Calculations on GeNb$_{2}$Mo$_{2}$S$_{8}$ [Cmce, #64] with HSE06 yield a theoretical band gap E$_{g}$ of 1.13 eV.
Calculations on NaBa$_{4}$Lu$_{3}$H$_{6}$O$_{6}$ [Im$\bar{3}$m, #229] with r2SCAN yield a magnetic moment per atom of 0.00 μB per atom.
With HSE06, we obtain for BaTiN2 [Pbca] a theoretical minimum direct band gap of 2.99 eV and a bandgap calculated with spin–orbit coupling (SOC) of 2.99 eV.
Calculations on Ag$_{3}$Hg [P2/m, #10] with r2SCAN yield a bulk elastic modulus of 92 GPa.
Calculations on CdHfTa$_{2}$O$_{8}$ [C2/c, #15] with HSE06 yield an average volume per atom of 12.3 Å3/atom.
Calculations on HfTi$_{3}$Sn$_{8}$O$_{16}$ [C222, #21] with HSE06 yield a theoretical band gap E$_{g}$ of 2.07 eV.
With HSE06, we obtain for K$_{2}$BaGa$_{4}$Si$_{8}$Te$_{24}$ [P422, #89] a theoretical band gap E$_{g}$ of 0.97 eV.
Calculations on MgAl$_{2}$As$_{2}$Te [Cmc2$_{1}$, #36] with r2SCAN yield a G-modulus of 29 GPa and an elastic modulus of 74 GPa.
With HSE06, we obtain for Pb$_{4}$MgSe$_{5}$ [C2/m, #12] a theoretical minimum direct band gap of 1.26 eV and a bandgap calculated with spin–orbit coupling (SOC) of 0.51 eV.
Calculations on Cs2LiPO4 [Pnma] with r2SCAN yield a G-modulus of 15 GPa and an elastic modulus of 40 GPa.
With r2SCAN, we obtain for Ba$_{3}$SiO$_{4}$ [I4/mcm, #140] a density of 5.51 g/cm³, an energy relative to competing phases of 130 meV/atom, a cohesive energy of the solid of 5.52 eV/atom and a total DOS at the Fermi energy of 0.11 per eV per atom.
With r2SCAN+rVV10, we obtain for BeSiP$_{2}$ [Pna2$_{1}$, #33] a G-modulus of 75 GPa and an elastic modulus of 180 GPa.